Within PET-OMat-S (machine-learned potential), Sn substituting for Sb (site 1 of 3) in Ca2TiPd3Sb4 (C222) (1 in 12) is found to have a ΔE_sub of -0.12 eV. Within LDA, a Sr atom occupying an Y lattice site in hexagonal Ni2YZn3 (P6/mmm) (substituted fraction x = 1/6) (remark: doubtful: it includes the strain energy of another functional's geometry) is found to have a ΔE_sub of 1.22 eV. A Sb atom occupying a Ta lattice site in tetragonal MoNTa (P4/nmm) (substituted fraction x = 1/8) was studied in AM05 (remark: doubtful: it includes the strain energy of another functional's geometry), where its ΔE_sub equals 4.79 eV. A Cd atom occupying a Ga lattice site (site 1 of 3) in triclinic Al2Ga5Sb7 (P1) (substituted fraction x = 1/10) was studied in r²SCAN+SOC (remark: doubtful: it includes the strain energy of another functional's geometry), where its ΔE_sub equals 0.60 eV. A P atom occupying a Se lattice site (site 1 of 6) in triclinic Mo3NbSe6Te2 (P1) (substituted fraction x = 1/12) was studied in HSE06+D3(BJ), where its ΔE_sub equals 1.23 eV. A Pb atom occupying a Li lattice site in tetragonal CdLiPSe4 (I-4) (substituted fraction x = 1/5) was studied in r²SCAN, where its ΔE_sub equals 3.13 eV. A Br atom occupying a Se lattice site (3-fold site) in rhombohedral Sb3Se4 (R-3m) (substituted fraction x = 1/16) was studied in HSE06+D3(BJ), where its ΔE_sub equals 0.07 eV. Within GGA-PBEsol, a S atom occupying a Se lattice site (4-fold site) in tetragonal Co4GaSe8 (I-4m2) (substituted fraction x = 1/16) is found to have a ΔE_sub of -0.29 eV. Au substituting for Pd (next to 2 Cr, 8 Pd and 2 Zn) in CrPd6Zn (Pmmm) (1 in 24) was studied in HSE (remark: doubtful), where its ΔE_sub equals 0.01 eV. Within SevenNet-0 (machine-learned potential), P substituting for O (6-fold site) in Ba2SrRuO6 (I4/m) (1 in 24) (remark: not the ground state) is found to have a ΔE_sub of 4.20 eV. Within r²SCAN, Hf substituting for W (site 2 of 2) in W2Mo7Pt3 (Pm) (1 in 4) is found to have a ΔE_sub of -0.74 eV. Within r²SCAN+rVV10, a vanadium atom occupying a Nb lattice site (site 2 of 5) in tetragonal InMoNb14 (P4/mmm) (substituted fraction x = 1/28) is found to have a ΔE_sub of 0.40 eV.